Be2Se3Zn in I-4m2, #119 by r²SCAN+rVV10 → volume 18.8 Å³/atom
hexagonal O4PY in P6_222, #180 by DFT-r2SCAN → energy of formation -3.25 eV/atom
Zr2Co2NiCuIn2 in P-4m2 by DFT-r2SCAN → energy of formation -0.35 eV/atom
Mo3O12Re in P31m, #157 by r²SCAN+U → density 4.63 g/cm³, energy above competing phases 40 meV/atom, states at Fermi level 0.13 per eV per atom
Cu3GaO6 in C2/m, #12 by DFT-r2SCAN → largest atomic moment 0.99 μB, magnetisation 0.00 T, lead of parallel spins over the best other order -19 meV per magnetic atom
I2O5W2 in Fmm2, #42 by r²SCANh → energy of formation -1.72 eV/atom
NbWMn4 in P63mc, (21-30) surface by DFT-r2SCAN → work function 4.05 eV
InGeSbO6 in P312 by AFQMC on cohesion (with the RPA's size correction) → cohesive energy by AFQMC 4.63 eV per atom, share of the cohesive energy that comes from correlation 48 %
GaN5SiTi2 in C2/m, #12 by DFT-r2SCAN → energy of formation -1.23 eV/atom
MgO6Sc2Si in P-1, #2, without spin polarization by r²SCAN+U → energy of formation -3.44 eV/atom
Y2HgS4 in I-4m2 by r²SCAN+rVV10 → calculated band gap 0.79 eV
Mn3NiSc2 in R-3m, #166, (10-17) surface plane by DFT-r2SCAN → work function 3.59 eV
FeMn3Pd4 in Cmmm, #65 by DFT-r2SCAN → largest atomic moment 4.13 μB, magnetisation 0.12 T, size of the spin polarisation at Fermi level 64 %, lead of parallel spins over the best other order -97 meV per magnetic atom
Al2F8O2 in I4_1, #80 by r²SCAN+rVV10 → calculated band gap 3.15 eV
wurtzite AlP in P6_3mc, #186, light: sun, lifetime: 1, gap: HSE06, bands: semilocal by a photovoltaic cell's simulation (drift-diffusion, with HSE06's gap and AMSET on r²SCAN's bands) → cell efficiency in sunlight 0.3 %, open-circuit voltage in sunlight 1.61 V, short-circuit current per watt in sunlight 2 mA/W, fill factor in sunlight 75 %
BaSe6SnY2 in P-1, #2 by DFT-r2SCAN → calculated band gap 1.98 eV
CsCuTe3 in C2/c, #15, (010) surface plane by r²SCAN+rVV10 → ionization energy 3.74 eV
Co4Ge4Ta in P2_1/m, #11 by DFT-r2SCAN → largest atomic moment 0.77 μB, magnetisation 0.00 T, size of the spin polarisation at Fermi level 0.00 %, lead of parallel spins over the best other order -11 meV per magnetic atom
YCo3Si in Imma by DFT-r2SCAN → calculated band gap 0.00 eV
AsMn2Ni2Si in Pmc2_1, #26 by DFT-r2SCAN → largest atomic moment 3.64 μB, magnetisation 1.06 T, size of the spin polarisation at Fermi level 62 %, lead of parallel spins over the best other order 23 meV per magnetic atom
Cu15K13Te14 in P3, #143 by HSE06+D3 → volume 26.5 Å³/atom
MnFe3Al in P21/c, (010) surface by DFT-r2SCAN → work function 4.58 eV
ZnAl2Se4 in I41/a by DFT-r2SCAN → bulk modulus 16 GPa; vs observed: ZnAl2Se4 (defect chalcopyrite, I-4): bulk modulus 43.7 GPa (second-order Birch-Murnaghan fit, high-pressure X-ray diffraction)
FeTa2Te6 in C2/m, #12 by r²SCAN+rVV10 → density 8.09 g/cm³, energy above competing phases 16 meV/atom, cohesive energy 4.38 eV/atom, states at Fermi level 0.19 per eV per atom